Computed values

[r²SCAN+rVV10] one Ni adatom on the Pt(111) surface biaxially compressed by 1.5%: nearest-neighbour distance to Pt at the preferred adsorption site = 2.43 Å, height above the topmost atom of the clean surface at the most stable adsorption site = 1.87 Å, Bader charge q in the most favorable site = 0.54 e, adatom local spin magnetic moment, magnitude, by Hirshfeld analysis at the energetically most favourable site = 1.30 μB, E_hcp − E_fcc = 0.026 eV
[r²SCAN+rVV10] single Co adatom on 1 ML pseudomorphic Pt/Ir(111) (remark: the added element's arrangement is assumed): nearest-neighbour distance to Pt at the preferred adsorption site = 2.48 Å, height above the topmost atom of the clean surface at the most stable adsorption site = 1.92 Å, Bader charge q in the most favorable site = 0.56 e, adatom local spin magnetic moment, magnitude, by Hirshfeld analysis at the energetically most favourable site = 2.29 μB, E_hcp − E_fcc = 0.036 eV